Simulation summary

Formula & Space group & Case & Theory & Remark & Result \\
\hline
tetragonal AlMn$_3$Cr$_2$ & P4/mmm, no. 123 & vanadium-on-chromium substitution, substitution level 1/8 & r2SCAN meta-GGA & - & average DOS within approximately ±0.4 eV of the Fermi level 0.593 states/eV per atom \\
orthorhombic Mo$_3$WTa$_4$ & Pmmm, no. 47 & neutral molybdenum monovacancy (V$_{\mathrm{Mo}}$) (site 2 of 2), 32-atom supercell, elemental reference states & r2SCAN+SOC & - & ΔE$_f$ 3.55 eV \\
orthorhombic Al$_4$PAs$_2$Sb & Amm2, no. 38 & nitrogen-on-arsenic substitution (N$_{\mathrm{As}}$), substitution level 1/12 & GGA-PBEsol & - & ΔE$_{sub}$ -0.17 eV \\
orthorhombic Zn$_7$MgSeTe$_7$ & Pmm2, no. 25 & - & r2SCAN meta-GGA & - & effective mass of electrons 0.13 m_e \\
tetragonal Ir$_4$VNb$_3$ & I4/mmm, no. 139 & - & BEEF-vdW & - & average DOS within approximately ±0.4 eV of the Fermi level 0.935 states/eV per atom \\
CsTiTeSe & Cc & - & GGA-PBEsol & doubtful: the gap is so narrow that the bands may be inverted & hole eff. mass (directional harmonic avg.) 2.968 m_e \\
tetragonal TiHf$_7$C$_8$ & P4/mmm, no. 123 & phosphorus-on-carbon substitution (P$_{\mathrm{C}}$) (site 1 of 4), substitution level 1/16 & rVV10 & - & average DOS within approximately ±0.4 eV of the Fermi level 0.161 states/eV per atom \\
orthorhombic Ti$_2$PbO$_5$ & Pmmn, no. 59 & - & SevenNet-l3i5 (machine-learned potential) & - & atomic volume 14.7 A^3/atom \\